Computed values

## bare W(110), reaction Hf(OtBu)4 → C16H35HfO4* + H* (by C-H scission; Hf(OtBu)4 = tetrakis(tert-butoxo)hafnium) at a full inhibitor layer of 3-hexyne (bound by hexyne → C6H9* + ½ H2; 3.4 per nm²), 1.48 nm² cell, gas at 10 Pa
transition-state theory on r2SCAN+rVV10 results
remark: not checked against measurements; assumes that the H is carried off; with estimated vibrations
log10 of the net rate per site in s⁻¹ at 150 °C, ignoring competing reactions: -28.4
log10 of the net rate per site in s⁻¹ at 250 °C, ignoring competing reactions: -24.4
log10 of the net rate per site in s⁻¹ at 350 °C, ignoring competing reactions: -21.6

## clean Ru(10-10), reaction aniline → NHPh* + H* (by N-H scission), 0.92 nm² cell, gas at 10 Pa
transition-state theory on optB88-vdW//r2SCAN+rVV10 results
remark: r2SCAN+rVV10 missed its lab check on sticking probabilities; its electronic state is in doubt; r2SCAN+rVV10's magnetism here may be an artefact; with estimated vibrations
log10 of the net rate per site in s⁻¹ at 150 °C, ignoring competing reactions: 3.7
log10 of the net rate per site in s⁻¹ at 250 °C, ignoring competing reactions: 4.3
log10 of the net rate per site in s⁻¹ at 350 °C, ignoring competing reactions: 4.3
log10 of the net rate per site in s⁻¹ at 450 °C, ignoring competing reactions: 4.3

## clean TiN(100), reaction MoCl5 → MoCl5* (between the inhibitors) at a full inhibitor layer of benzotriazole (bound by benzotriazole → C6H4N3* + ½ H2; 5.0 per nm²), less one molecule per cell,, 1.78 nm² cell, gas at 10 Pa
transition-state theory on rev-vdW-DF2//r2SCAN+rVV10 results
remark: not checked against measurements; from a constrained structure, not a true saddle; its electronic state is in doubt; the adsorbed precursor is ionized, so this holds only at about one per cell; the product can fall back, so it assumes a further step that takes 1 s; the top may be a constrained point on the way into the layer; with estimated vibrations
log10 of the net rate per site in s⁻¹ at 250 °C, ignoring competing reactions: -9.7
log10 of the net rate per site in s⁻¹ at 400 °C, ignoring competing reactions: -9.8
log10 of the net rate per site in s⁻¹ at 550 °C, ignoring competing reactions: -10.7

## non-crystalline Al2O3 with 7.2 surface OH groups per square nanometer, reaction [C4H12NSi]* + Mo(MeCp)(CO)2(NO) → [C4H12NSi]Mo(MeCp)(CO)(NO)* + CO (Mo(MeCp)(CO)2(NO) = dicarbonyl(methylcyclopentadienyl)(nitrosyl)molybdenum) at a full inhibitor layer of bis(dimethylamino)dimethylsilane (bound by SiMe2(NMe2)2 + H* → SiC4H12N* + C2H7N; 1.8 per nm²), 1.11 nm² cell, gas at 10 Pa
transition-state theory on HSE06-D3(BJ)//r2SCAN+rVV10 results
remark: not checked against measurements; an unconfirmed saddle; one patch of a glass that a learned potential made; the slab has a lower form; with estimated vibrations
log10 of the net rate per site in s⁻¹ at 150 °C, ignoring competing reactions: -20.3
log10 of the net rate per site in s⁻¹ at 250 °C, ignoring competing reactions: -16.9
log10 of the net rate per site in s⁻¹ at 350 °C, ignoring competing reactions: -14.6

## non-crystalline SiO2 with 4.1 surface OH groups per square nanometer, reaction O-H* + Ru(tmm)(CO)3 → O-Ru(CO)3(tmm·H)* (Ru(tmm)(CO)3 = tricarbonyl(trimethylenemethane)ruthenium) at a full inhibitor layer of 1,2,4-triazole (bound by triazole + OH* → C2H2N3* + H2O; 3.4 per nm²), 1.45 nm² cell, gas at 10 Pa
transition-state theory on HSE06-D3(BJ)//r2SCAN+rVV10 results
remark: not checked against measurements; an unconfirmed saddle; one patch of a glass that a learned potential made; the product can fall back, so it assumes a further step that takes 1 s; the slab has a lower form; with estimated vibrations
log10 of the net rate per site in s⁻¹ at 150 °C, ignoring competing reactions: -37.0
log10 of the net rate per site in s⁻¹ at 250 °C, ignoring competing reactions: -32.7
log10 of the net rate per site in s⁻¹ at 350 °C, ignoring competing reactions: -29.7

## a-Si3N4 slab terminated by NH2 (4.3 nm⁻²) and NH (4.3 nm⁻²), reaction [C2H3O2]* + HfCp2Cl2 → Cl* + [C2H3O2]Hf(C5H5)2Cl (HfCp2Cl2 = dichlorobis(cyclopentadienyl)hafnium) at a full inhibitor layer of acetic acid (bound by AcOH + NH2* → C2H3O2* + NH3; 4.3 per nm²), 1.16 nm² cell, gas at 10 Pa
transition-state theory on rev-vdW-DF2//r2SCAN+rVV10 results
remark: not checked against measurements; from a constrained structure, not a true saddle; its edge-sharing tetrahedra may be unusually reactive; one patch of a glass that a learned potential made; the slab has a lower form; with estimated vibrations
log10 of the net rate per site in s⁻¹ at 150 °C, ignoring competing reactions: -22.8
log10 of the net rate per site in s⁻¹ at 250 °C, ignoring competing reactions: -18.9
log10 of the net rate per site in s⁻¹ at 350 °C, ignoring competing reactions: -16.3

## clean Mo(110), reaction AlMe2(OiPr) → AlMe(OiPr)* + Me* (AlMe2(OiPr) = isopropoxodimethylaluminium), 1.12 nm² cell, gas at 10 Pa
transition-state theory on r2SCAN+rVV10 results
remark: this method missed its lab check on sticking probabilities; a higher saddle may lie on the way
log10 of the net rate per site in s⁻¹ at 150 °C, ignoring competing reactions: 4.4
log10 of the net rate per site in s⁻¹ at 250 °C, ignoring competing reactions: 4.3
log10 of the net rate per site in s⁻¹ at 350 °C, ignoring competing reactions: 4.1
log10 of the net rate per site in s⁻¹ at 450 °C, ignoring competing reactions: 3.8

## non-crystalline HfO2 with 6.7 surface OH groups per square nanometer, reaction [C5H7O2]* + Hf(MeCp)2Me(OMe) → Me* + [C5H7O2]Hf(MeCp)2(OMe)* (Hf(MeCp)2Me(OMe) = methoxo(methyl)bis(methylcyclopentadienyl)hafnium) at a full inhibitor layer of acetylacetone (enol) (bound by Hacac + OH* → C5H7O2* + H2O; 3.3 per nm²), 1.19 nm² cell, gas at 10 Pa
transition-state theory on HSE06-D3(BJ)//r2SCAN+rVV10 results
remark: not checked against measurements; a product has no bond to the surface, and might desorb; an unconfirmed saddle; one patch of a glass that a learned potential made; the product can fall back, so it assumes a further step that takes 1 s; with estimated vibrations
log10 of the net rate per site in s⁻¹ at 150 °C, ignoring competing reactions: -21.3
log10 of the net rate per site in s⁻¹ at 250 °C, ignoring competing reactions: -18.1
log10 of the net rate per site in s⁻¹ at 350 °C, ignoring competing reactions: -17.5

## bare Pnma-NiSi(010) (b < a, c), reaction [C5H14NSi]* + HfCl4 → Cl* + [C5H14NSi]HfCl3* at a full inhibitor layer of (dimethylamino)trimethylsilane (bound by SiMe3(NMe2) → SiC5H14N* + ½ H2; 0.9 per nm²), 1.13 nm² cell, gas at 10 Pa
transition-state theory on r2SCAN+rVV10 results
remark: not checked against measurements; the product can fall back, so it assumes a further step that takes 1 s; the slab has a lower form; with estimated vibrations
log10 of the net rate per site in s⁻¹ at 150 °C, ignoring competing reactions: -24.2
log10 of the net rate per site in s⁻¹ at 250 °C, ignoring competing reactions: -19.4
log10 of the net rate per site in s⁻¹ at 350 °C, ignoring competing reactions: -16.6

## bare Cu(111), reaction SiMe2(nOct)(NMe2) → C12H28NSi* + H* (by C-H scission; SiMe2(nOct)(NMe2) = (dimethylamino)dimethyl(octyl)silane), 1.48 nm² cell, gas at 10 Pa
transition-state theory on r2SCAN+rVV10 results
remark: this method missed its lab check on sticking probabilities; assumes that the H is carried off; crowded by its periodic images
log10 of the net rate per site in s⁻¹ at 150 °C, ignoring competing reactions: -0.2
log10 of the net rate per site in s⁻¹ at 250 °C, ignoring competing reactions: 2.1
log10 of the net rate per site in s⁻¹ at 350 °C, ignoring competing reactions: 1.9
log10 of the net rate per site in s⁻¹ at 450 °C, ignoring competing reactions: 1.1

## amorphous Ta2O5 with 4.7 OH per nm², reaction O-H* + Hf(MeCp)2Me(OMe) → O-Hf(MeCp)2Me* + MeOH (Hf(MeCp)2Me(OMe) = methoxo(methyl)bis(methylcyclopentadienyl)hafnium), 1.27 nm² cell, gas at 10 Pa
transition-state theory on optB88-vdW//r2SCAN+rVV10 results
remark: r2SCAN+rVV10 missed its lab check on sticking probabilities; one patch of a glass that a learned potential made; the adsorbed molecule has a nearly broken bond; the slab has a lower form; with estimated vibrations
log10 of the net rate per site in s⁻¹ at 150 °C, ignoring competing reactions: 4.0
log10 of the net rate per site in s⁻¹ at 250 °C, ignoring competing reactions: 4.1
log10 of the net rate per site in s⁻¹ at 350 °C, ignoring competing reactions: 4.0
log10 of the net rate per site in s⁻¹ at 450 °C, ignoring competing reactions: 3.7

## Cu2O(100) surface bearing 5.6 bridging OH groups per nm², representing the native oxide of copper, reaction O-H* + MoCl5 → O-MoCl4* + HCl, 1.43 nm² cell, gas at 10 Pa
transition-state theory on rev-vdW-DF2//r2SCAN+rVV10 results
remark: this method missed its lab check on sticking probabilities; a lower path may exist; an electron probably moves on adsorption; includes a rearrangement of the surface
log10 of the net rate per site in s⁻¹ at 150 °C, ignoring competing reactions: 4.2
log10 of the net rate per site in s⁻¹ at 250 °C, ignoring competing reactions: 4.1
log10 of the net rate per site in s⁻¹ at 350 °C, ignoring competing reactions: 4.1
log10 of the net rate per site in s⁻¹ at 450 °C, ignoring competing reactions: 4.1